Simulation summary

Q: What does optPBE-vdW give for AlZn2NaTe4 [#121]?
A: The directionally averaged hole effective mass (harmonic mean) is 0.285 m₀, the isotropic shear modulus μ (Hill approximation) is 11.81 GPa, the isotropic Young's modulus in the Voigt–Reuss–Hill (VRH) scheme is 31.77 GPa, the single-crystal elastic constant C11 is 46.97 GPa and the single-crystal elastic constant C12 is 27.49 GPa.

Task: estimate the r2SCAN meta-GGA result for LiSbTe2 [#166].
Answer: atomic volume 28.5 Å³ per atom

Q: What does PET-MAD-S 1.6 (machine-learned potential) give for CuRu5 [#189]?
A: The single-crystal elastic constant C44 is 114.9 GPa, the ν (Hill average) is 0.287, the longitudinal wave speed c_L in a polycrystal is 6.094 km/s, the polycrystalline transverse sound velocity is 3.331 km/s and the Debye temperature from elastic constants is 468.3 K.

Task: estimate the r2SCAN meta-GGA result for Ag2RbKO4 [#38].
Answer: mean bond length at the K site for 6-fold coordination 2.832 angstrom

Q: What does vdW-DF-cx give for Cd3SeTe2 [#156]?
A: The heat of formation is -0.37 eV per atom.

Q: What does PBEsol+D3(BJ) give for ZnMgO2 [#156] (4 + 4 superlattice)?
A: The atomic volume is 11.7 Å³ per atom.

Task: estimate the evGW@r2SCAN result for Ga2In3P2Sb3 [#5].
Answer: calculated band gap E_g 0.88 eV

Q: What does HSE06 hybrid DFT give for Hg2Li2RbCsSe4 [#35] (remark: doubtful)?
A: The directionally averaged hole effective mass (harmonic mean) is 1.333 m₀.

Task: estimate the PBEsol+DMFT result for 211 MAX phase vanadium aluminium carbide.
Answer: largest long-lived d-shell local moment in the paramagnetic state 0.154 μB, max. instantaneous d moment 1.791 μB and quasiparticle mass enhancement 1/Z 1.215

Task: estimate the GGA-PBEsol result for Ba4N2HI [#166] (on the lattice of Ba4N2HBr).
Answer: lowest zone-center optical phonon frequency (negative if imaginary) 24.43 cm-1

Q: What does GGA-PBEsol give for NbCsK2O4 [#82]?
A: The atomic volume is 23.0 Å³ per atom.

Q: What does GGA-PBEsol give for Sc2TeSe3 [#115]?
A: The theoretical density is 5.881 g/cc, the avg. NN distance r_NN is 2.762 angstrom, the unit cell dimension a is 4.021 angstrom, the c-axis length is 7.934 angstrom and the average of the 9 shortest interatomic distances from the Sc site is 2.947 angstrom.